Calculated properties

Task: estimate the GGA-PBEsol result for Al2Ir (P4/mmm).
Answer: density of electronic states g(E) within roughly 0.4 eV on either side of the Fermi level 0.324 states/eV per atom

Task: estimate the GGA-PBEsol result for neutral S_i in Ba2Ag2CS (P-6m2) (24 atoms/cell).
Answer: density of electronic states g(E) within roughly 0.4 eV on either side of the Fermi level 0.291 states/eV per atom

Task: estimate the DFT-LDA result for CrNb3S6 (P6322).
Answer: density of electronic states g(E) within roughly 0.4 eV on either side of the Fermi level 0.299 states/eV per atom, spin polarization around the Fermi energy 36.82 % and largest local magnetic moment (spin contribution) 2.558 Bohr magnetons

Task: estimate the SCAN result for neutral v_Al in fluorite-type Al2Cu (24 atoms/cell).
Answer: density of electronic states g(E) within roughly 0.4 eV on either side of the Fermi level 0.323 states/eV per atom

Task: estimate the GGA-PBEsol result for a neutral Li interstitial in CuIn2O4 (I41/amd) (28-atom cell) (remark: doubtful).
Answer: density of electronic states g(E) within roughly 0.4 eV on either side of the Fermi level 0.450 states/eV per atom, spin polarization around the Fermi energy -65.22 % and total magnetization of the cell 3 Bohr magnetons

Q: What does GGA-PBEsol give for Li5TiNAs2 (P4/mmm)?
A: The density of electronic states g(E) within roughly 0.4 eV on either side of the Fermi level is 0.183 states/eV per atom.

Task: estimate the PBE+D3(BJ) result for P_S in titanium disulfide (P-3m1) (1 of 18 replaced).
Answer: density of electronic states g(E) within roughly 0.4 eV on either side of the Fermi level 0.241 states/eV per atom

Q: What does GGA-PBEsol give for gold?
A: The density of electronic states g(E) within roughly 0.4 eV on either side of the Fermi level is 0.284 states/eV per atom.

Q: What does DFT-LDA give for Sb_Se (site 1 of 2) in TiNbW2S4Se4 (P-6m2) (25% Sb doping)?
A: The density of electronic states g(E) within roughly 0.4 eV on either side of the Fermi level is 0.543 states/eV per atom.

Task: estimate the revPBE result for Rh3Cu2Pd (P-62m).
Answer: density of electronic states g(E) within roughly 0.4 eV on either side of the Fermi level 1.460 states/eV per atom, spin polarization around the Fermi energy -12.17 % and largest local magnetic moment (spin contribution) 0.352 Bohr magnetons

Q: What does GGA-PBEsol give for neutral v_Si (site 1 of 3) in GeSi7 (R3) (32 atoms/cell)?
A: The density of electronic states g(E) within roughly 0.4 eV on either side of the Fermi level is 0.179 states/eV per atom.

Task: estimate the r2SCAN meta-GGA result for a neutral P vacancy (site 3 of 4) in Hf3Si3P8 (Imm2) (28-atom cell).
Answer: density of electronic states g(E) within roughly 0.4 eV on either side of the Fermi level 0.311 states/eV per atom